When TiMoS3Se [P3m1] is calculated with rVV10 (remark: without LO-TO splitting), the highest Γ-point phonon frequency is 397 cm-1.